Simulation summary

When aluminum-site silicon (next to 6 Al and 4 Ni) in CaNi5Al7 (space group C2) (1/14 substitution) is calculated with GGA-PBEsol, the DOS near EF (about ±0.4 eV) is 0.463 states/eV per atom. We ran r²SCAN on Nb2W3Si3C8 (space group P3m1) and found that its DOS near EF (about ±0.4 eV) is 0.425 states/eV per atom. When SbNbSe4 (space group C2/m) is calculated with r2SCAN+D3(BJ), the DOS near EF (about ±0.4 eV) is 0.255 states/eV per atom. We ran r²SCAN on Ca2MnAlO5 (space group Cm) and found that its DOS near EF (about ±0.4 eV) is 0.072 states/eV per atom, its electron spin polarization in an energy window around EF is 100 % and its largest on-site spin moment is 3.471 Bohr magnetons. When selenium-site tellurium (site 3 of 4) in Mo3ReS4Se4 (space group P3m1) (1/12 substitution) is calculated with GFN1-xTB (tight binding) (remark: doubtful: it relaxed to a cell whose proportions differ from the given one's by over 8%), the DOS near EF (about ±0.4 eV) is 0.388 states/eV per atom. When copper-site tantalum in TiCu2Al (space group Fm-3m) (1/16 substitution) is calculated with r²SCAN, the DOS near EF (about ±0.4 eV) is 0.454 states/eV per atom. We ran HSE12 on MgAuSb (space group I-4m2) (with -2% equibiaxial strain applied parallel to (001)) and found that its DOS near EF (about ±0.4 eV) is 0.091 states/eV per atom. When neutral copper on the rhodium site (site 1 of 3) in Rh3Ni3Cu2Al8 (space group P4/mmm) (32-site supercell) is calculated with HSE, the DOS near EF (about ±0.4 eV) is 0.240 states/eV per atom. When aluminum-site titanium (site 1 of 2) in D022 tantalum trialuminide (space group I4/mmm) (6.67% Ti doping) is calculated with PBEsol+SOC, the DOS near EF (about ±0.4 eV) is 0.289 states/eV per atom. We ran GGA-PBEsol on a neutral copper vacancy defect in KCu4S3 (space group P4/mmm) (32-site supercell) and found that its DOS near EF (about ±0.4 eV) is 0.554 states/eV per atom. When ZnPbTi4N2 (space group P-6m2) is calculated with HSE, the DOS near EF (about ±0.4 eV) is 0.444 states/eV per atom. When nitrogen-site carbon (site 5 of 7) in Hf4Ti3N7 (space group R3m) (14.3% C doping) is calculated with AM05, the DOS near EF (about ±0.4 eV) is 0.332 states/eV per atom. We ran rev-vdW-DF2 on Co3NiB4 (space group Pm) and found that its DOS near EF (about ±0.4 eV) is 0.398 states/eV per atom. When Sc4Ir3Ag (space group R-3m) is calculated with GGA-PBEsol, the DOS near EF (about ±0.4 eV) is 0.470 states/eV per atom. When Co2NiGa3 (space group P-3m1) is calculated with r²SCAN, the DOS near EF (about ±0.4 eV) is 0.341 states/eV per atom, the electron spin polarization in an energy window around EF is 13.00 % and the largest on-site spin moment is 1.123 Bohr magnetons. When AlFe26 (space group Fm-3m) is calculated with HSE, the DOS near EF (about ±0.4 eV) is 0.554 states/eV per atom, the electron spin polarization in an energy window around EF is -51.37 % and the largest on-site spin moment is 3.148 Bohr magnetons.